Calculated properties

Li2CaBr4 (space group C2/m); PET-OMat-S (machine-learned potential); lowest optical phonon at the zone centre (negative if imaginary) 23.74 cm⁻¹
InGa4P5 (space group R3m); PBEsol (remark: doubtful); static dielectric constant 13.1
Ta2Zr2GeSi (space group P4mm); r2SCAN; volume 17.9 Å³ per atom
Ca6SnSe2S6 (space group Fm-3m); HSE06; theoretical smallest direct gap 2.138 eV
MnPb4 (space group Im-3m); r2SCAN; volume 29.9 Å³ per atom
GeB2ZrS3O3 (space group P1); PBEsol; formation energy -1.56 eV per atom
Ca4N2ClI (space group R-3m), biaxially strained by +2.4% in the (11-20) plane; HSE06; lattice constant a 3.786 Å; lattice constant c 42.67 Å; density 3.356 g/cm³; mean distance to the nearest neighbour 2.643 Å; shortest distance from Cl to its first shell of neighbours 3.029 Å; longest distance from Cl to its first shell of neighbours 3.060 Å
Mn2CrSn (space group F-43m); SCAN; net magnetic moment 2.92 μB per atom